{"compound": "Ca2HfS4", "space_group": "Pbam, orthorhombic", "method": "HSE06", "calculated band gap [eV]": 2.35}
{"compound": "URuSn5", "space_group": "P4/mmm, tetragonal", "method": "PBEsol", "elastic constant C13 [GPa]": 64.34, "elastic constant C33 [GPa]": 161.8, "elastic constant C44 [GPa]": 40.87, "largest atomic spin magnetic moment [Bohr magnetons]": 2.135, "Poisson's ratio (Voigt–Reuss–Hill average)": 0.293, "longitudinal sound speed in the polycrystalline material [km s⁻¹]": 3.977}